## MgIn3Ga (P-1, No. 2)
DFT (r2SCAN) results
⟨V_Bader⟩(Mg): 8.0 Å³
⟨V_Bader⟩(In): 28.1 Å³
⟨V_Bader⟩(Ga): 24.7 Å³

## ZnNiPdF6 (P-31c)
r2SCAN+U results
⟨V_Bader⟩(Zn): 8.5 Å³
⟨V_Bader⟩(Ni): 8.7 Å³
⟨V_Bader⟩(Pd): 15.0 Å³
⟨V_Bader⟩(F): 12.8 Å³

## CrP4O12 (C2/c)
r2SCAN+U results
⟨V_Bader⟩(Cr): 7.1 Å³
⟨V_Bader⟩(P): 2.9 Å³
⟨V_Bader⟩(O): 15.6 Å³

## Hf2Pd9Cu (P4/mmm, No. 123)
DFT (r2SCAN) results
⟨V_Bader⟩(Hf): 12.2 Å³
⟨V_Bader⟩(Pd): 16.4 Å³
⟨V_Bader⟩(Cu): 12.0 Å³

## Ba2MgPtO6 (Fm-3m, No. 225)
DFT (r2SCAN) results
⟨V_Bader⟩(Ba): 21.0 Å³
⟨V_Bader⟩(Mg): 4.6 Å³
⟨V_Bader⟩(Pt): 10.8 Å³
⟨V_Bader⟩(O): 12.5 Å³

## Ti4In (Immm)
DFT (r2SCAN) results
⟨V_Bader⟩(Ti): 16.2 Å³
⟨V_Bader⟩(In): 26.4 Å³

## bcc elemental lithium
DFT (r2SCAN) results
⟨V_Bader⟩(Li): 5.0 Å³

## CsFe2S3 (Cmcm, No. 63)
r2SCAN+rVV10 results
⟨V_Bader⟩(Cs): 35.9 Å³
⟨V_Bader⟩(Fe): 11.6 Å³
⟨V_Bader⟩(S): 29.9 Å³

## Ti2Ta3B6 (Cmmm, No. 65)
DFT (r2SCAN) results
⟨V_Bader⟩(Ti): 9.0 Å³
⟨V_Bader⟩(Ta): 13.0 Å³
⟨V_Bader⟩(B): 9.5 Å³

## Pt2Cu5Zn (Pbam, No. 55)
DFT (r2SCAN) results
⟨V_Bader⟩(Pt): 18.0 Å³
⟨V_Bader⟩(Cu): 11.0 Å³
⟨V_Bader⟩(Zn): 10.6 Å³

## BaZn2SnCl8 (P-3, No. 147)
r2SCAN+rVV10 results
⟨V_Bader⟩(Ba): 29.3 Å³
⟨V_Bader⟩(Zn): 12.2 Å³
⟨V_Bader⟩(Sn): 23.1 Å³
⟨V_Bader⟩(Cl): 30.2 Å³

## Y2CoCuAl4 (Amm2, No. 38)
DFT (r2SCAN) results
⟨V_Bader⟩(Y): 16.2 Å³
⟨V_Bader⟩(Co): 28.1 Å³
⟨V_Bader⟩(Cu): 25.8 Å³
⟨V_Bader⟩(Al): 14.3 Å³

## RbNa2BiF6 (R3, No. 146)
DFT (r2SCAN) results
⟨V_Bader⟩(Rb): 25.5 Å³
⟨V_Bader⟩(Na): 8.1 Å³
⟨V_Bader⟩(Bi): 20.3 Å³
⟨V_Bader⟩(F): 16.9 Å³

## V2WOs (Fm-3m)
DFT (r2SCAN) results
⟨V_Bader⟩(V): 9.2 Å³
⟨V_Bader⟩(W): 17.0 Å³
⟨V_Bader⟩(Os): 20.3 Å³

## NbPdCu2 (Pmmn)
DFT (r2SCAN) results
⟨V_Bader⟩(Nb): 13.4 Å³
⟨V_Bader⟩(Pd): 17.0 Å³
⟨V_Bader⟩(Cu): 12.7 Å³

## Ba2In17 (R-3m, No. 166)
DFT (r2SCAN) results
⟨V_Bader⟩(Ba): 30.8 Å³
⟨V_Bader⟩(In): 28.3 Å³

## ordered VRuSb0.5As0.5 (Pm, No. 6)
DFT (r2SCAN) results
⟨V_Bader⟩(V): 11.1 Å³
⟨V_Bader⟩(Ru): 19.1 Å³
⟨V_Bader⟩(Sb): 22.0 Å³
⟨V_Bader⟩(As): 19.2 Å³

## Fe2OsCl8 (P1)
r2SCAN+U+rVV10 results
⟨V_Bader⟩(Fe): 10.9 Å³
⟨V_Bader⟩(Os): 13.7 Å³
⟨V_Bader⟩(Cl): 27.2 Å³

## Fr2RbZrOF5 (I4mm, No. 107)
DFT (r2SCAN) results
⟨V_Bader⟩(Fr): 40.5 Å³
⟨V_Bader⟩(Rb): 24.3 Å³
⟨V_Bader⟩(Zr): 10.2 Å³
⟨V_Bader⟩(O): 19.4 Å³
⟨V_Bader⟩(F): 16.7 Å³

## Sm3Pt7Sb4 (C2/m)
DFT (r2SCAN) results
⟨V_Bader⟩(Sm): 17.7 Å³
⟨V_Bader⟩(Pt): 21.8 Å³
⟨V_Bader⟩(Sb): 20.7 Å³

## β-lithium iron(II) phosphate
r2SCAN+U results
⟨V_Bader⟩(Li): 3.2 Å³
⟨V_Bader⟩(Fe): 9.5 Å³
⟨V_Bader⟩(P): 2.8 Å³
⟨V_Bader⟩(O): 13.9 Å³

## La2MgNi4Sn3 (P-4m2, No. 115)
DFT (r2SCAN) results
⟨V_Bader⟩(La): 22.8 Å³
⟨V_Bader⟩(Mg): 7.1 Å³
⟨V_Bader⟩(Ni): 19.0 Å³
⟨V_Bader⟩(Sn): 24.2 Å³

## KPt(PO4)2 (P-3, No. 147)
DFT (r2SCAN) results
⟨V_Bader⟩(K): 21.4 Å³
⟨V_Bader⟩(Pt): 11.4 Å³
⟨V_Bader⟩(P): 2.9 Å³
⟨V_Bader⟩(O): 15.2 Å³

## Sr3Pd7Pt2 (R-3m)
DFT (r2SCAN) results
⟨V_Bader⟩(Sr): 17.7 Å³
⟨V_Bader⟩(Pd): 19.9 Å³
⟨V_Bader⟩(Pt): 20.3 Å³